Compound; System; Method; Remark; Segregation energy from a substitutional site in bulk MoSi2 (negative if bound) [eV]
As_Si at the (211) twin boundary in C11b MoSi₂; Si-site substitution, d = 1.2 Å from the GB plane, GB area per solute 0.85 nm²; r²SCAN; not checked against measurements; -0.38